According to HISS, hexagonal Y₆Ga₂Al (P-62m) has a density of electronic states g(E) within roughly 0.4 eV on either side of the Fermi level of 0.898 states/eV per atom.

According to HISS, a neutral missing In atom in tetragonal CaMgIn (I4/mmm) (supercell of 30 atoms) has a density of electronic states g(E) within roughly 0.4 eV on either side of the Fermi level of 0.480 states/eV per atom.

According to optB88-vdW, orthorhombic La₄PtNi₂Pd (Pmm2) has a density of electronic states g(E) within roughly 0.4 eV on either side of the Fermi level of 0.815 states/eV per atom.

According to SOGGA, a neutral missing Te atom (site 2 of 3) in orthorhombic Ag₃SiTe₄ (Pmn2₁) (supercell of 32 atoms) has a density of electronic states g(E) within roughly 0.4 eV on either side of the Fermi level of 0.437 states/eV per atom.